Computed values

C (Fd-3m), defect pair of a lattice vacancy and an interstitial H atom, net charge -1, S = 1 spin state, roughly trigonal (C_3v)
functional: DFT-HSE06
remark: such values missed their lab check; not corrected for spin contamination
electron spin dipole-dipole part of the fine-structure parameter D: 3197 MHz
magnitude of the zero-field splitting parameter E (spin-spin contribution only): 0.00 MHz